DFT results

rhombohedral K1 Te2 Y1 (No. 160), temperature: 300 / Boltzmann equation in PET-MAD, on a structure that the potential relaxed and DFT didn't / mean lattice thermal conductivity κ$_{L}$ at room temperature (BTE, machine learning potential) 2.83 W/m·K / MLIP-BTE lattice thermal conductivity κ$_{L}$ in the best-conducting direction at room temperature 3.45 W/m·K / phonon thermal conductivity κ$_{ph}$ in the direction where it is lowest, from the Boltzmann equation with an ML potential at room temperature 1.59 W/m·K / lattice thermal conductivity anisotropy ratio κ$_{max}$/κ$_{min}$ at room temperature (BTE, machine-learned potential) 2.17 / Tr(κ$_{L}$)/3 of the isotope-pure crystal at room temperature from the phonon Boltzmann equation with an ML interatomic potential 2.88 W/m·K / phonon ⟨Γ/ω⟩ at room temperature (MLIP, BTE) 1.42 %
hexagonal platinum(II) sulfide (No. 180), temperature: 300 / Boltzmann equation in PET-MAD, on a structure that the potential relaxed and DFT didn't / mean lattice thermal conductivity κ$_{L}$ at room temperature (BTE, machine learning potential) 31.04 W/m·K / MLIP-BTE lattice thermal conductivity κ$_{L}$ in the best-conducting direction at room temperature 32.26 W/m·K / phonon thermal conductivity κ$_{ph}$ in the direction where it is lowest, from the Boltzmann equation with an ML potential at room temperature 28.62 W/m·K / lattice thermal conductivity anisotropy ratio κ$_{max}$/κ$_{min}$ at room temperature (BTE, machine-learned potential) 1.13 / Tr(κ$_{L}$)/3 of the isotope-pure crystal at room temperature from the phonon Boltzmann equation with an ML interatomic potential 32.23 W/m·K / phonon ⟨Γ/ω⟩ at room temperature (MLIP, BTE) 0.41 %